Calculated properties

With DFT-r2SCAN, we obtain for monoclinic MgPtAu2O4 [P2/m] an EFG tensor eigenvalue Vzz for Mg of 1.63 ×10²¹ V/m², a η of the EFG at Mg of 0.23, an absolute value of the nuclear quadrupole coupling constant of magnesium of 7.84 MHz and a highest nuclear quadrupole resonance frequency of magnesium of 2.33 MHz.
With r2SCAN+rVV10, we obtain for monoclinic CsTeSe3 [P21/c] an EFG tensor eigenvalue Vzz for Cs of 2.59 ×10²¹ V/m², a η of the EFG at Cs of 0.11, an absolute value of the nuclear quadrupole coupling constant of cesium of 0.215 MHz, a highest nuclear quadrupole resonance frequency of cesium of 0.046 MHz, an EFG tensor eigenvalue Vzz for Te of -99.9 ×10²¹ V/m² and a η of the EFG at Te of 0.09.
With r2SCAN+rVV10, we obtain for Ni2MnSe6 [C2/m] an EFG tensor eigenvalue Vzz for Ni of 0.75 ×10²¹ V/m², a η of the EFG at Ni of 0.10, an absolute value of the nuclear quadrupole coupling constant of nickel of 2.94 MHz, a highest nuclear quadrupole resonance frequency of nickel of 1.47 MHz, an EFG tensor eigenvalue Vzz for Mn of 0.96 ×10²¹ V/m² and a η of the EFG at Mn of 0.47.
With DFT-r2SCAN, we obtain for tetragonal Pd3Se2S [P42/mbc] an EFG tensor eigenvalue Vzz for Se of 6.05 ×10²¹ V/m², a η of the EFG at Se of 0.57, an EFG tensor eigenvalue Vzz for S of -2.91 ×10²¹ V/m², a η of the EFG at S of 0.24, an absolute value of the nuclear quadrupole coupling constant of sulfur of 4.88 MHz and a highest nuclear quadrupole resonance frequency of sulfur of 2.47 MHz.
Calculations on tetragonal CrFe2Co [P4/mmm] with DFT-r2SCAN yield an EFG tensor eigenvalue Vzz for Cr of 0.83 ×10²¹ V/m², a η of the EFG at Cr of 0.00, an absolute value of the nuclear quadrupole coupling constant of chromium of 3.03 MHz, a highest nuclear quadrupole resonance frequency of chromium of 1.51 MHz, an EFG tensor eigenvalue Vzz for Fe of -2.91 ×10²¹ V/m² and a η of the EFG at Fe of 0.87.
Calculations on monoclinic Ti8VGe2 [C2/m] with DFT-r2SCAN yield an EFG tensor eigenvalue Vzz for V of 3.93 ×10²¹ V/m², a η of the EFG at V of 0.18, an absolute value of the nuclear quadrupole coupling constant of vanadium of 4.94 MHz, a highest nuclear quadrupole resonance frequency of vanadium of 1.05 MHz, an EFG tensor eigenvalue Vzz for Ge of 4.47 ×10²¹ V/m² and a η of the EFG at Ge of 0.31.
With DFT-r2SCAN, we obtain for orthorhombic ScPTe [Pnma] an EFG tensor eigenvalue Vzz for Te of 5.87 ×10²¹ V/m² and a η of the EFG at Te of 0.28.
Calculations on rhombohedral SrZn3Sn3 [R-3m] with DFT-r2SCAN yield an EFG tensor eigenvalue Vzz for Sr of -2.57 ×10²¹ V/m², a η of the EFG at Sr of 0.00, an absolute value of the nuclear quadrupole coupling constant of strontium of 19.0 MHz, a highest nuclear quadrupole resonance frequency of strontium of 3.16 MHz, an EFG tensor eigenvalue Vzz for Zn of -2.48 ×10²¹ V/m² and a η of the EFG at Zn of 0.34.
With DFT-r2SCAN, we obtain for hexagonal La7Rh3 [P63mc] an EFG tensor eigenvalue Vzz for Rh of -10.8 ×10²¹ V/m² and a η of the EFG at Rh of 0.77.
With DFT-r2SCAN, we obtain for orthorhombic ordered V3Ga0.75Al0.25 [Pmmm] an EFG tensor eigenvalue Vzz for Al of 0.61 ×10²¹ V/m², a η of the EFG at Al of 0.44, an absolute value of the nuclear quadrupole coupling constant of aluminum of 2.17 MHz and a highest nuclear quadrupole resonance frequency of aluminum of 0.629 MHz.
Calculations on TiAgAl [Cmcm] with DFT-r2SCAN yield an EFG tensor eigenvalue Vzz for Al of -2.24 ×10²¹ V/m², a η of the EFG at Al of 0.89, an absolute value of the nuclear quadrupole coupling constant of aluminum of 7.95 MHz and a highest nuclear quadrupole resonance frequency of aluminum of 2.14 MHz.
Calculations on cubic Cs2CaHgCl6 [Fm-3m] with r2SCAN+rVV10 yield an EFG tensor eigenvalue Vzz for Cs of 0.00 ×10²¹ V/m², an EFG tensor eigenvalue Vzz for Ca of 0.00 ×10²¹ V/m², an EFG tensor eigenvalue Vzz for Hg of 0.00 ×10²¹ V/m², an EFG tensor eigenvalue Vzz for Cl of 9.46 ×10²¹ V/m², a η of the EFG at Cl of 0.00 and an absolute value of the nuclear quadrupole coupling constant of chlorine of 18.7 MHz.
With DFT-r2SCAN, we obtain for monoclinic AgPdF4 [C2/c] an EFG tensor eigenvalue Vzz for Ag of 5.76 ×10²¹ V/m² and a η of the EFG at Ag of 0.65.
Calculations on hexagonal La10Ga3Te3 [P-62m] with DFT-r2SCAN yield an EFG tensor eigenvalue Vzz for Ga of -2.84 ×10²¹ V/m², a η of the EFG at Ga of 0.75, an absolute value of the nuclear quadrupole coupling constant of gallium of 11.7 MHz, a highest nuclear quadrupole resonance frequency of gallium of 6.39 MHz, an EFG tensor eigenvalue Vzz for Te of 3.74 ×10²¹ V/m² and a η of the EFG at Te of 0.24.
With DFT-r2SCAN, we obtain for tetragonal Ba4CaTi5O15 [P4/mmm] an EFG tensor eigenvalue Vzz for Ca of -0.29 ×10²¹ V/m², a η of the EFG at Ca of 0.00, an absolute value of the nuclear quadrupole coupling constant of calcium of 0.286 MHz and a highest nuclear quadrupole resonance frequency of calcium of 0.061 MHz.
With r2SCAN+rVV10, we obtain for rhombohedral FrPt2Te3 [R-3m] an EFG tensor eigenvalue Vzz for Fr of -11.4 ×10²¹ V/m², a η of the EFG at Fr of 0.00, an EFG tensor eigenvalue Vzz for Te of -15.7 ×10²¹ V/m² and a η of the EFG at Te of 0.36.
With DFT-r2SCAN, we obtain for ScZr4Ru5 [P4/mmm] an EFG tensor eigenvalue Vzz for Sc of -0.09 ×10²¹ V/m², a η of the EFG at Sc of 0.00, an absolute value of the nuclear quadrupole coupling constant of scandium of 0.468 MHz and a highest nuclear quadrupole resonance frequency of scandium of 0.100 MHz.
With r2SCAN+rVV10, we obtain for trigonal Ta2CTeS [P3m1] an EFG tensor eigenvalue Vzz for C of 0.04 ×10²¹ V/m², a η of the EFG at C of 0.00, an EFG tensor eigenvalue Vzz for Te of -15.9 ×10²¹ V/m², a η of the EFG at Te of 0.00, an EFG tensor eigenvalue Vzz for S of -1.81 ×10²¹ V/m² and a η of the EFG at S of 0.00.
With r2SCAN+U, we obtain for Ni2Ge3O8 [C2/m] an EFG tensor eigenvalue Vzz for Ni of 4.02 ×10²¹ V/m², a η of the EFG at Ni of 0.12, an absolute value of the nuclear quadrupole coupling constant of nickel of 15.8 MHz and a highest nuclear quadrupole resonance frequency of nickel of 7.90 MHz.
Calculations on orthorhombic CaLa3GaSi3 [Pmm2] with DFT-r2SCAN yield an EFG tensor eigenvalue Vzz for Ca of -1.76 ×10²¹ V/m², a η of the EFG at Ca of 0.50, an absolute value of the nuclear quadrupole coupling constant of calcium of 1.74 MHz, a highest nuclear quadrupole resonance frequency of calcium of 0.363 MHz, an EFG tensor eigenvalue Vzz for Ga of 4.20 ×10²¹ V/m² and a η of the EFG at Ga of 0.08.
With DFT-r2SCAN, we obtain for Chevrel-phase Mo3S4 an EFG tensor eigenvalue Vzz for Mo of -2.61 ×10²¹ V/m², a η of the EFG at Mo of 0.71, an absolute value of the nuclear quadrupole coupling constant of molybdenum of 1.39 MHz and a highest nuclear quadrupole resonance frequency of molybdenum of 0.386 MHz.
Calculations on C9H24CoNP2S [P-1] with r2SCAN+rVV10 yield an EFG tensor eigenvalue Vzz for N of -3.24 ×10²¹ V/m², a η of the EFG at N of 0.55, an absolute value of the nuclear quadrupole coupling constant of nitrogen of 1.60 MHz, a highest nuclear quadrupole resonance frequency of nitrogen of 1.42 MHz, an EFG tensor eigenvalue Vzz for Co of 4.74 ×10²¹ V/m² and a η of the EFG at Co of 0.58.
With DFT-r2SCAN, we obtain for rhombohedral La2NSe [R-3m] an EFG tensor eigenvalue Vzz for La of 0.63 ×10²¹ V/m², a η of the EFG at La of 0.00, an absolute value of the nuclear quadrupole coupling constant of lanthanum of 3.14 MHz, a highest nuclear quadrupole resonance frequency of lanthanum of 0.673 MHz, an EFG tensor eigenvalue Vzz for N of 0.29 ×10²¹ V/m² and a η of the EFG at N of 0.00.
Calculations on orthorhombic SrIrIn4 [Cmcm] with DFT-r2SCAN yield an EFG tensor eigenvalue Vzz for Sr of 4.89 ×10²¹ V/m², a η of the EFG at Sr of 0.08, an absolute value of the nuclear quadrupole coupling constant of strontium of 36.0 MHz and a highest nuclear quadrupole resonance frequency of strontium of 6.00 MHz.